Simulation summary

[HSE06 hybrid DFT] CsSc5Se8 [C2/m]: calculated energy band gap = 1.9 eV
[HSE06 hybrid DFT] F6SnTl2 [#164]: calculated energy band gap = 5.3 eV
[r2SCAN0] antifluorite Mg2Ge [Fm-3m]: calculated energy band gap = 1.3 eV; vs expt.: band gap 0.54 eV (antifluorite, 298 K, indirect)
[r2SCAN meta-GGA] famatinite Cu3S4Sb: calculated energy band gap = 0.0 eV; vs expt.: band gap 0.74 eV (famatinite, 298 K)
[HSE06 hybrid DFT] Al22Mg7O40 [#8]: calculated energy band gap = 5.6 eV
[r2SCAN meta-GGA] cadmium diarsenide (CdAs2) [#98]: calculated energy band gap = 0.6 eV; vs expt.: band gap 1.0 eV (298 K)
[r2SCAN meta-GGA] As4BeCdGe2 [#82]: calculated energy band gap = 0.6 eV
[r2SCAN+rVV10] α-trilithium borate: calculated energy band gap = 6.1 eV
[r2SCAN meta-GGA] AgBaFS [#129]: calculated energy band gap = 1.9 eV
[r2SCAN+rVV10] Ag2InSc [#225]: calculated energy band gap = 0.0 eV
[DD-RSH-CAM with spin-orbit coupling] alpha-rubidium azide: calculated energy band gap = 7.9 eV
[r2SCAN meta-GGA] calcium pyrotantalate (Ca2Ta2O7) [#63]: calculated energy band gap = 3.4 eV
[HSE06 hybrid DFT] GaAlSb2 [R3m]: calculated energy band gap = 1.1 eV
[r2SCAN meta-GGA] CPdTi2 [#194]: calculated energy band gap = 0.0 eV
[HSE06 hybrid DFT] Hf3O10Ra4 [#139]: calculated energy band gap = 5.2 eV
[r2SCAN+rVV10] In3S6Sc [#146]: calculated energy band gap = 1.9 eV
[HSE06 hybrid DFT] BaInO6SbSr [#216]: calculated energy band gap = 2.9 eV
[G0W0 with spin-orbit coupling] CaO2Sr [#123]: calculated energy band gap = 5.9 eV
[r2SCAN meta-GGA] Nb3Te4 [#176]: calculated energy band gap = 0.0 eV; vs expt.: band gap 0 eV (Nb3Te4 type, a metal, no gap)
[HSE06 hybrid DFT] K2BaMnV2O8 [P-3m1]: calculated energy band gap = 4.3 eV
[HSE06 hybrid DFT] Cl4KOTa [#5]: calculated energy band gap = 4.3 eV
[HSEsol] ZnAlAsS [R3m]: calculated energy band gap = 2.2 eV
[HSE06 hybrid DFT] AgAsNa [#44]: calculated energy band gap = 0.0 eV
[r2SCAN+rVV10] Mg2SSe [#166]: calculated energy band gap = 2.6 eV